Simulation summary

- clean W(110), surface W atom (bonded to 10 W, and to Cl of the adsorbate; level with the adsorbate-free surface's top heavy atom; one of 9 alike) beside the adsorbed product of the step MoCl5 → MoCl4* + Cl*, coverage 0.88 per nm²: PBEsol ΔSCF on r2SCAN+rVV10 geometries (remark: its lab check passed, but had no case like this; the product may have lower forms) tungsten 4f7/2 electron binding energy below the Fermi level after calibration against a single experimental peak 31.22 eV, W 4f7/2 core-level shift with respect to the substrate line -0.17 eV